Calculated properties

BrGdLa2O4 (P4/mmm) | r²SCAN+rVV10 (remark: the magnetic order is undecided) | ferromagnetic stabilization energy relative to the lowest competing magnetic order 0.0 meV per magnetic atom
YCu3O4 (Pm-3n) | DFT (PBE) | net spin moment 0.00 μ_B/atom
CoMoO5P (Pnma) | a study of an altermagnet's splitting in HSE06 (with r²SCAN+U's k-mesh correction) (remark: from a coarse k-mesh) | HSE06 mean altermagnetic band splitting 0.010 eV
full-Heusler Co2GaTi | DFT (PBE) | ρ_calc 7.88 g cm⁻³ | formation energy with respect to competing phases -136 meV per atom | cohesive energy (E_coh) 5.00 eV/atom | Fermi-level density of states 0.37 per eV per atom